First-principles data

rock-salt GaSb | DFT (PBEsol) | average DOS within approximately ±0.2 eV of the Fermi level: 0.558 states/eV per atom | average vF: 11.77 10⁵ m/s
trigonal RuCuAg in P3m1, trigonal, on the lattice of AgCuAl | DFT (PBEsol) | average DOS within approximately ±0.2 eV of the Fermi level: 1.021 states/eV per atom | average vF: 3.526 10⁵ m/s | direction-averaged Drude plasma frequency: 5.815 eV | ab-plane unscreened plasma frequency: 6.181 eV | ħω_p,c: 5.005 eV | ρ × λ (directional average): 6.928 10⁻¹⁶ Ω m²
CoPdGe2 in Pmn21, +3% uniaxial strain along [100], other dimensions held | DFT (PBE) | average DOS within approximately ±0.2 eV of the Fermi level: 0.372 states/eV per atom
Ru4GeSi in P-6m2 | DFT (PBEsol) | average DOS within approximately ±0.2 eV of the Fermi level: 1.323 states/eV per atom | spin polarisation in the vicinity of the Fermi level: -21.98 % | largest local magnetic moment (spin contribution): 0.483 Bohr magnetons
orthorhombic Co₃Ir₂ in Immm, orthorhombic | DFT (PBE) | average DOS within approximately ±0.2 eV of the Fermi level: 1.299 states/eV per atom | spin polarisation in the vicinity of the Fermi level: -28.33 % | largest local magnetic moment (spin contribution): 1.657 Bohr magnetons
monoclinic PdTiSi₂ in P2₁/m, monoclinic, +1.2% biaxial strain in the (100) plane | DFT (PBEsol) | average DOS within approximately ±0.2 eV of the Fermi level: 0.338 states/eV per atom | total energy per atom referenced to zero strain: 2.173 meV/atom | average in-plane stress (tensile positive): 2.034 GPa
hexagonal Au₂Th in P6/mmm, hexagonal | r2SCAN meta-GGA | average DOS within approximately ±0.2 eV of the Fermi level: 0.554 states/eV per atom | average vF: 5.290 10⁵ m/s
rhombohedral InSbTe₃ in R3m, rhombohedral, -1% uniaxial strain along [11-20] | PBE+D3(BJ) (remark: doubtful) | average DOS within approximately ±0.2 eV of the Fermi level: 0.176 states/eV per atom
SnHfSe₄, free-standing 2D crystal, -2% uniaxial strain along a shortest lattice vector | optB86b-vdW | average DOS within approximately ±0.2 eV of the Fermi level: 0.185 states/eV per atom
orthorhombic Sn₂NiCu₂Ag₃ in Pmm2, orthorhombic | DFT (PBEsol) | average DOS within approximately ±0.2 eV of the Fermi level: 0.335 states/eV per atom
orthorhombic CuMgPCl in Pmm2, orthorhombic | LDA (VWN) | average DOS within approximately ±0.2 eV of the Fermi level: 0.263 states/eV per atom | average vF: 4.693 10⁵ m/s
orthorhombic Fe₂LaAsN in Cmcm, orthorhombic | DFT (PBEsol) | average DOS within approximately ±0.2 eV of the Fermi level: 0.598 states/eV per atom
trigonal ordered W₀.₅Mo₀.₅N in P3̄m1, trigonal, +2% biaxial strain in the (0001) plane | DFT (PBEsol) | average DOS within approximately ±0.2 eV of the Fermi level: 0.434 states/eV per atom | average vF: 7.246 10⁵ m/s | total energy per atom referenced to zero strain: 16.33 meV/atom | average in-plane stress (tensile positive): 13.15 GPa
monoclinic ordered PdNiGe₀.₅Si₁.₅ in Pm, monoclinic, +1% biaxial strain in the (001) plane | DFT (PBEsol) | average DOS within approximately ±0.2 eV of the Fermi level: 0.288 states/eV per atom | total energy per atom referenced to zero strain: 1.646 meV/atom | average in-plane stress (tensile positive): 2.066 GPa
TiZrNTe2, sheet, -0.75% biaxial strain in its plane | DFT (PBEsol) | average DOS within approximately ±0.2 eV of the Fermi level: 0.377 states/eV per atom | total energy per atom referenced to zero strain: 1.702 meV/atom | mean normal membrane stress (tension positive): -1.824 N/m
D022 Al₃Ta in I4/mmm, tetragonal, +2% uniaxial strain along [001] | DFT (PBE) | average DOS within approximately ±0.2 eV of the Fermi level: 0.174 states/eV per atom | average vF: 3.524 10⁵ m/s | total energy per atom referenced to zero strain: 4.942 meV/atom | tension-positive uniaxial stress: 4.974 GPa